First-principles data

At the r2SCAN level, the (001) surface of SrCu3Si2 in C2/m shows an E_surf of 0.90 J/m².

According to r2SCAN, the (211) surface of Sm2Pd2In in No. 127 has an E_surf of 1.10 J/m².